According to r2SCAN+U, MnAlF7 (P21/c) (remark: the magnetic order is undecided) has a maximum local magnetic moment of 2.35 Bohr magnetons, a magnetic polarization J of 0.34 T and an energy gain of the FM state over the most stable alternative spin configuration of 0.0 meV per magnetic atom.
According to r²SCAN, Zn3GeO5 (P21/c) has a mass density of 5.35 g/cm^3, an energy relative to competing phases of 33 meV/atom and an atomisation energy per atom of 4.19 eV per atom.
At the r2SCAN+DMFT at 600 K with U = 8 eV and a fixed double counting level, intermetallic Nb₃Mn₅Al₂ (I4/m) (u: 8.0, double counting: fixed, bands: r2scan, kelvin: 600) shows a percentage of magnetic-ion-derived states at the poorer edge of the DMFT gap E_g, reported as 0 if E_g is zero or set by a wide band of 0.00 %.
At the r2SCAN+U+rVV10 level, iron molybdenum chloride (FeMoCl₆) (P6̄2m) shows a calculated minimum vertical gap between the valence and conduction bands of 1.72 eV.
According to r²SCAN, hafnium titanium manganese boride (HfTi₁₀MnB₂₄) (Cmmm) has an average volume per atom of 8.6 Å3/atom.
At the r2SCAN+rVV10 level, I2 O1 W1 (C2/m) shows a mass density of 6.60 g/cm^3, an energy relative to competing phases of 62 meV/atom and an atomisation energy per atom of 4.41 eV per atom.
At the r2SCAN+U+rVV10 level, copper zinc oxide (CuZn₉O₁₀) (P1) shows an incompressibility of 149 GPa.
According to r²SCAN, Be1 C1 N2 (P6₃cm) has an incompressibility of 201 GPa.
At the r²SCAN level, lanthanum scandium nitride (LaSc₂N₃) (C2/m) shows an average volume per atom of 15.1 Å3/atom.
At the r²SCAN level, Cr5B (Cmcm) shows a mass density of 6.43 g/cm^3, an energy relative to competing phases of 151 meV/atom, an atomisation energy per atom of 3.93 eV per atom and an electronic density of states at the Fermi level N(E_F) of 0.20 per eV per atom.
At the r2SCAN+rVV10 level, intermetallic Sc₂₄Ru₁₂Cd₅Zn₇ (P4mm) shows a total magnetic moment per atom of 0.00 μB/atom.
At the r²SCAN level, titanium tantalum carbide (Ti₃Ta₂C₄) (C2/m) shows a total magnetic moment per atom of 0.00 μB/atom.
Experimentally, ZnO (hexagonal, P63mc) has a cohesive energy of 724 kJ/mol (atomization energy at 0 K). Experimentally, ZnO (zincite, P63mc) has a density of 5.68 g/cm³ (specific gravity). At the r²SCAN level, wurtzite zinc monoxide (P6₃mc) (non-spin-polarized) shows a mass density of 5.72 g/cm^3 and an atomisation energy per atom of 3.79 eV per atom.
At the r²SCAN level, intermetallic ScRu₃Au (Pbcm) shows an E_form of -0.23 eV per atom.
According to r²SCAN, the (105) facet of strontium gold sulfide (SrAu₂S₂) (I4₁/amd) (remark: perhaps lowered by a distortion) has a surface energy of 0.54 J/m².
According to r²SCAN, the (101̄4) facet of magnesium indium tin antimonide (MgIn₂Sn₂Sb₂) (R3̄m) has a surface energy of 0.49 J/m².
At the r2SCAN+U level, strontium titanium oxide (SrTiO₂) (P4/nmm) shows an E_form of -2.87 eV per atom.
According to r2SCAN+rVV10, silver mercury aluminum telluride (AgHg₆AlTe₈) (P4̄2m) has an average volume per atom of 33.6 Å3/atom.
At the r²SCAN level, intermetallic HoNiPb₅ (P3) shows an E_form of -0.17 eV per atom.
According to r²SCAN, lanthanum molybdenum oxide (La₃MoO₆) (P1̄) has an average volume per atom of 16.8 Å3/atom.
According to HSEsol, lithium barium phosphide (LiBaP) (P6₃/mmc) has a calculated energy band gap of 1.55 eV.
At the r2SCAN+rVV10 level, CuAuGeSe3 (Cc) shows an average volume per atom of 23.1 Å3/atom.
At the r²SCAN level, the (110) facet of B11 P1 Si2 (Cm) (remark: may be polar) shows a surface energy of 2.88 J/m².
According to r2SCAN+U, BaNi(SeO3)2 (R-3) has an average volume per atom of 14.7 Å3/atom.